{"formula": "Mo2SeS3", "sg": "Cm", "case": "sheet, 1 layer", "xc": "PBE+D3(BJ)", "average nearest-neighbor distance [Å]": 2.421, "distance between the outermost atomic planes [Å]": 3.294, "lattice constant a [Å]": 3.184, "unit cell dimension b [Å]": 5.510}